Computed values

compound & space group & system & functional & result \\
\hline
Sc$_2$TiGaC & P4/mmm, tetragonal & - & DFT (LDA) & density of states within about 0.2 eV of the Fermi energy 0.457 states/eV per atom \\
TiTaGe & I4/mmm, tetragonal & - & AM05 & density of states within about 0.2 eV of the Fermi energy 0.551 states/eV per atom \\
Zr2Al & I4/mcm & - & M11-L & density of states within about 0.2 eV of the Fermi energy 1.060 states/eV per atom \\
LiGaSSe & R3m & - & optB88-vdW & density of states within about 0.2 eV of the Fermi energy 0.128 states/eV per atom \\
MgLa & P4/nmm, tetragonal & - & DFT-HSE06 & density of states within about 0.2 eV of the Fermi energy 0.845 states/eV per atom \\
MoNAs & C2/m, monoclinic & - & DFT-HSE06 & density of states within about 0.2 eV of the Fermi energy 0.293 states/eV per atom \\
Ta$_2$NbN$_3$ & Cm, monoclinic & - & DFT-r2SCAN & density of states within about 0.2 eV of the Fermi energy 0.034 states/eV per atom \\
HfPd2Mn & I4/mmm & - & DFT-PBEsol & density of states within about 0.2 eV of the Fermi energy 0.701 states/eV per atom; mean Fermi velocity ⟨v$_F$⟩ 4.110 10⁵ m/s; spin polarisation near the Fermi level -53.50 %; maximum spin magnetic moment on a single atom 3.381 μB; Poisson's ratio (Voigt–Reuss–Hill average) 0.317; longitudinal acoustic velocity (polycrystalline average) 4.653 km/s \\
Mg$_5$Ti$_3$ & I4/mmm, tetragonal & - & DFT-HSE06 & density of states within about 0.2 eV of the Fermi energy 0.804 states/eV per atom \\
SrCuSn$_3$ & I4mm, tetragonal & - & DFT-HSE06 & density of states within about 0.2 eV of the Fermi energy 0.261 states/eV per atom \\
NaO3 & P21 & +0.5% uniaxial strain along [001] & OFR2 & density of states within about 0.2 eV of the Fermi energy 1.147 states/eV per atom \\
AlB2-type HfB2 & P6/mmm & +2.25% biaxial strain in the (10-10) plane & r2SCAN+D3(BJ)+SOC & density of states within about 0.2 eV of the Fermi energy 0.093 states/eV per atom; elastic strain energy 19.00 meV/atom; average in-plane stress (σ$_{xx}$ + σ$_{yy}$)/2 (tensile > 0) 13.27 GPa \\
AgInSe$_2$ (AISe) & P3m1, trigonal & - & DFT (LDA) & density of states within about 0.2 eV of the Fermi energy 0.202 states/eV per atom \\
TaCr2Mn & F-43m & +1.2% biaxial strain in the (111) plane & DFT (LDA) & density of states within about 0.2 eV of the Fermi energy 0.724 states/eV per atom; mean Fermi velocity ⟨v$_F$⟩ 2.300 10⁵ m/s \\
Zr$_3$SiSe & Cmcm, orthorhombic & +2.4% equibiaxial strain in (001) & rSCAN & density of states within about 0.2 eV of the Fermi energy 0.603 states/eV per atom \\
Sc$_2$AuCu & Fm-3m, cubic & - & vdW-DF-cx & density of states within about 0.2 eV of the Fermi energy 0.678 states/eV per atom; mean Fermi velocity ⟨v$_F$⟩ 4.191 10⁵ m/s \\
CuPt-ordered Ga2AsSb & R3m & +3% biaxial strain in the (0001) plane & DFT (LDA) & density of states within about 0.2 eV of the Fermi energy 0.049 states/eV per atom; elastic strain energy 18.45 meV/atom; average in-plane stress (σ$_{xx}$ + σ$_{yy}$)/2 (tensile > 0) 3.687 GPa \\
Ti$_2$SnN & R-3m, rhombohedral & - & HISS & density of states within about 0.2 eV of the Fermi energy 0.449 states/eV per atom; mean Fermi velocity ⟨v$_F$⟩ 5.645 10⁵ m/s \\
CdCuTeF & P4/nmm, tetragonal & - & DFT-HSE06 & density of states within about 0.2 eV of the Fermi energy 0.089 states/eV per atom; elastic stiffness coefficient c$_{11}$ 113.0 GPa; elastic stiffness coefficient c$_{12}$ 46.79 GPa; elastic stiffness coefficient c$_{13}$ 46.22 GPa; elastic stiffness coefficient c$_{33}$ 90.17 GPa; elastic stiffness coefficient c$_{44}$ -13.09 GPa \\
LaRuZn & P-6m2, hexagonal & - & DFT-PBEsol & density of states within about 0.2 eV of the Fermi energy 0.635 states/eV per atom; Drude plasma energy ħω_p averaged over directions 3.377 eV; intraband plasma energy for polarisation parallel to the basal plane 3.472 eV; Drude plasma frequency for light polarized along c 3.179 eV; (ρλ)_avg over directions 16.85 10⁻¹⁶ Ω m²; basal-plane ρλ 16.57 10⁻¹⁶ Ω m² \\
Rh2Ni2Mg3In & Fmmm & - & HSE03 & density of states within about 0.2 eV of the Fermi energy 0.189 states/eV per atom \\
TaP & Cmcm & - & OFR2 & density of states within about 0.2 eV of the Fermi energy 0.413 states/eV per atom; mean Fermi velocity ⟨v$_F$⟩ 5.326 10⁵ m/s \\
MgRhNiIn & F-43m, cubic & - & MS-B86bl & density of states within about 0.2 eV of the Fermi energy 0.557 states/eV per atom; mean Fermi velocity ⟨v$_F$⟩ 4.343 10⁵ m/s \\
CoZn$_5$ & R32, rhombohedral & - & DFT (LDA) & density of states within about 0.2 eV of the Fermi energy 0.436 states/eV per atom \\